Simulation summary

PBE+rVV10L gives Zn2SnSiO6 in Cm (remark: doubtful: it includes the strain energy of another functional's geometry) an E_mix (ref. ZnSnO3 and ZnSiO3, both C2/m) of 67.75 meV per atom.